With r2SCAN meta-GGA, we obtain for the point defect Zn_Ge in scheelite GeHfO4 (site fraction 1/4) a total spin moment per cell of 2 μB and a largest local magnetic moment (spin contribution) of 0.316 μB. With r2SCAN meta-GGA, we obtain for Ni substituting for Rh in Hf3FeRh2 (space group P4/mmm) (1 in 8) (remark: doubtful) a total spin moment per cell of 4.15 μB. Calculations on the point defect Mn_i (q = 0) in monoclinic Mn3Rb2S4 (space group C2/m) (36-atom supercell) with r²SCANh (remark: not the ground state) yield a total spin moment per cell of 63 μB and a largest local magnetic moment (spin contribution) of 4.413 μB. With r2SCAN meta-GGA, we obtain for the point defect H_i (q = 0) in orthorhombic CaFeO3 (space group Pnma) (40-atom supercell) a total spin moment per cell of 31.87 μB and a largest local magnetic moment (spin contribution) of 3.490 μB. With r²SCAN+D3(BJ), we obtain for the point defect v_Ti (q = 0) in orthorhombic Mg2O7SrTi2 (space group Imm2) (24-atom supercell) a total spin moment per cell of 4 μB and a largest local magnetic moment (spin contribution) of 0.696 μB. Calculations on a neutral Mg-on-Hf antisite in Mg2HfO4 (space group I41/amd) (28-atom cell) with SCAN yield a total spin moment per cell of 2 μB and a largest local magnetic moment (spin contribution) of 0.382 μB. With vdW-DF-cx, we obtain for Bi substituting for Zr in Hf3ZrO8 (space group I-42m) (1 in 5) a total spin moment per cell of 1 μB and a largest local magnetic moment (spin contribution) of 0.171 μB. With DFT (PBEsol), we obtain for B substituting for Si in Cs2SiF6 (space group Fm-3m) (1 in 4) a total spin moment per cell of 1 μB and a largest local magnetic moment (spin contribution) of 0.127 μB. Calculations on the point defect Te_Cl (site 2 of 2) in orthorhombic Cl3Cs2I3Zr (space group Fmm2) (8.33% Te doping) with Hartree-Fock yield a total spin moment per cell of 1 μB and a largest local magnetic moment (spin contribution) of 0.650 μB. With BEEF-vdW, we obtain for Ca substituting for La in LaCuO3 (space group Ama2) (1 in 8) a total spin moment per cell of 0.999 μB and a largest local magnetic moment (spin contribution) of 0.291 μB. Calculations on the point defect Bi_Zr in baddeleyite (O2Zr) (site fraction 1/16) with EV93 yield a total spin moment per cell of 0.997 μB and a largest local magnetic moment (spin contribution) of 0.227 μB. With MGGAC, we obtain for V substituting for Mo in ZnMoO4 (space group P21/c) (1 in 4) a total spin moment per cell of 1 μB and a largest local magnetic moment (spin contribution) of 0.279 μB.